Computed values

MnCo2Ni8 in C2/m by r2SCAN => zz component of the Mn electric-field-gradient tensor in its principal axis system 0.25 ×10²¹ V/m², EFG asymmetry parameter η at the Mn site 0.18, absolute value of eQV_zz/h at the manganese nucleus 2.01 MHz, highest Mn NQR frequency 0.600 MHz, zz component of the Co electric-field-gradient tensor in its principal axis system 1.89 ×10²¹ V/m², EFG asymmetry parameter η at the Co site 0.76
NaIn2AlCl6 in P-3m1 by r²SCAN+rVV10 => zz component of the Na electric-field-gradient tensor in its principal axis system -0.51 ×10²¹ V/m², EFG asymmetry parameter η at the Na site 0.00, absolute value of eQV_zz/h at the sodium nucleus 1.29 MHz, highest Na NQR frequency 0.646 MHz, zz component of the In electric-field-gradient tensor in its principal axis system -1.26 ×10²¹ V/m², EFG asymmetry parameter η at the In site 0.00
CsAgBaBr4 in P2_1/m by r²SCAN+rVV10 => zz component of the Cs electric-field-gradient tensor in its principal axis system -4.11 ×10²¹ V/m², EFG asymmetry parameter η at the Cs site 0.24, absolute value of eQV_zz/h at the cesium nucleus 0.340 MHz, highest Cs NQR frequency 0.073 MHz, zz component of the Ag electric-field-gradient tensor in its principal axis system -3.77 ×10²¹ V/m², EFG asymmetry parameter η at the Ag site 0.17
Pt7BiSb2 in I4/mmm by r2SCAN => zz component of the Bi electric-field-gradient tensor in its principal axis system 28.3 ×10²¹ V/m², EFG asymmetry parameter η at the Bi site 0.00, absolute value of eQV_zz/h at the bismuth nucleus 289 MHz, highest Bi NQR frequency 48.1 MHz, zz component of the Sb electric-field-gradient tensor in its principal axis system -4.67 ×10²¹ V/m², EFG asymmetry parameter η at the Sb site 0.00
Ti2MoCu in P4/mmm by r2SCAN => zz component of the Ti electric-field-gradient tensor in its principal axis system 2.08 ×10²¹ V/m², EFG asymmetry parameter η at the Ti site 0.00, absolute value of eQV_zz/h at the titanium nucleus 12.4 MHz, highest Ti NQR frequency 2.66 MHz, zz component of the Mo electric-field-gradient tensor in its principal axis system 8.63 ×10²¹ V/m², EFG asymmetry parameter η at the Mo site 0.00
LaMg2N2 in P-3m1 by r2SCAN => zz component of the La electric-field-gradient tensor in its principal axis system -15.3 ×10²¹ V/m², EFG asymmetry parameter η at the La site 0.00, absolute value of eQV_zz/h at the lanthanum nucleus 76.3 MHz, highest La NQR frequency 16.3 MHz, zz component of the Mg electric-field-gradient tensor in its principal axis system 1.04 ×10²¹ V/m², EFG asymmetry parameter η at the Mg site 0.00
C14H20N6NiS4 in P-1 by r²SCAN+rVV10 => zz component of the Ni electric-field-gradient tensor in its principal axis system -15.7 ×10²¹ V/m², EFG asymmetry parameter η at the Ni site 0.59, absolute value of eQV_zz/h at the nickel nucleus 61.6 MHz, highest Ni NQR frequency 32.6 MHz
Na3TiV2O6 in C2/m by r²SCAN+U => zz component of the Ti electric-field-gradient tensor in its principal axis system 2.31 ×10²¹ V/m², EFG asymmetry parameter η at the Ti site 0.30, absolute value of eQV_zz/h at the titanium nucleus 13.8 MHz, highest Ti NQR frequency 2.93 MHz, zz component of the V electric-field-gradient tensor in its principal axis system -4.17 ×10²¹ V/m², EFG asymmetry parameter η at the V site 0.03
Ag6Zn2Al in C2/c by r2SCAN => zz component of the Zn electric-field-gradient tensor in its principal axis system 0.94 ×10²¹ V/m², EFG asymmetry parameter η at the Zn site 0.56, absolute value of eQV_zz/h at the zinc nucleus 2.78 MHz, highest Zn NQR frequency 0.791 MHz, zz component of the Al electric-field-gradient tensor in its principal axis system 0.22 ×10²¹ V/m², EFG asymmetry parameter η at the Al site 0.77
CaAg2Al2 in P4/nmm by r2SCAN => zz component of the Ca electric-field-gradient tensor in its principal axis system 0.99 ×10²¹ V/m², EFG asymmetry parameter η at the Ca site 0.00, absolute value of eQV_zz/h at the calcium nucleus 0.974 MHz, highest Ca NQR frequency 0.209 MHz
CsTc(O2)2NCl in P2_12_12_1 by r2SCAN => zz component of the Cl electric-field-gradient tensor in its principal axis system 17.9 ×10²¹ V/m², EFG asymmetry parameter η at the Cl site 0.02, absolute value of eQV_zz/h at the chlorine nucleus 35.3 MHz, highest Cl NQR frequency 17.7 MHz
Sc2FeGa3 in P63/mmc by r2SCAN => zz component of the Sc electric-field-gradient tensor in its principal axis system 1.66 ×10²¹ V/m², EFG asymmetry parameter η at the Sc site 0.14, absolute value of eQV_zz/h at the scandium nucleus 8.85 MHz, highest Sc NQR frequency 1.89 MHz, zz component of the Fe electric-field-gradient tensor in its principal axis system 1.57 ×10²¹ V/m², EFG asymmetry parameter η at the Fe site 0.70